First-principles data

r2SCAN meta-GGA gives a (2-310)-oriented surface of silver gold scandium oxide (AgAu<sub>6</sub>Sc<sub>7</sub>O<sub>14</sub>) in P-1, #2 a surface energy of 0.82 J/m2.

HSE06 hybrid DFT gives scandium gallium sulfide (Sc<sub>4</sub>GaS<sub>2</sub>) in Cmcm, #63 a calculated band gap of 0.00 eV.

HSE06 hybrid DFT gives SnO(SO<sub>4</sub>) in C2/c, #15 a net magnetic moment of 0.00 μB/atom.

r2SCAN meta-GGA gives barium tungsten nitride (Ba<sub>4</sub>WN<sub>4</sub>) in C2/c, #15 a net magnetic moment of 0.00 μB/atom.

r2SCAN+rVV10 gives Ba3Ge2Bi3(OH)3 in C2/m a volume of 23.8 Å³/atom.

r2SCAN meta-GGA gives Ca<sub>5</sub>Si<sub>4</sub>B<sub>30</sub> in Pmma, #51 a formation energy of -0.40 eV/atom.

r2SCAN meta-GGA predicts that the (110) surface of SnGe25Si14 in P-4 has a surface energy of 1.28 J/m2.

r2SCAN+rVV10 gives zinc tin antimonide (ZnSn<sub>2</sub>Sb) in I-42d, #122 a density of 5.62 g/cm³, an energy above competing phases of 167 meV/atom, a cohesive energy of 2.73 eV/atom and a states at Fermi level of 0.53 per eV per atom.

r2SCAN+rVV10 gives Lu5Se6S2 in P4332 a volume of 26.5 Å³/atom.

r2SCAN meta-GGA gives Zr<sub>4</sub>Ge<sub>4</sub>Sb<sub>3</sub>As in P4mm, #99 a bulk modulus of 107 GPa.

r2SCAN meta-GGA predicts that a (10-10)-oriented surface of mercury hafnium zirconium nitride (HgHf<sub>2</sub>Zr<sub>2</sub>N<sub>3</sub>) in P6<sub>3</sub>/mmc, #194 has a work function of 3.32 eV.

r2SCAN meta-GGA gives lead indium oxide (PbIn<sub>2</sub>O<sub>5</sub>) in Cmcm, #63 a volume of 15.0 Å³/atom.

HSEsol predicts that KCu<sub>3</sub>Ni<sub>3</sub>Sc(P<sub>2</sub>O<sub>7</sub>)<sub>4</sub> in P2, #3 has a formation energy of -2.17 eV/atom.

r2SCAN meta-GGA predicts that Ru2Re3O12 in Cmm2 (remark: the magnetic order is undecided) has a net magnetic moment of 0.06 μB/atom.

HSE06 hybrid DFT gives Li8Sr3Ca3Si4N12 in P2 a calculated band gap of 3.44 eV.

rev-vdW-DF2 predicts that BiSiS<sub>3</sub> in R-3, #148 (remark: with spin-orbit coupling) has an energy above competing phases of 52 meV/atom.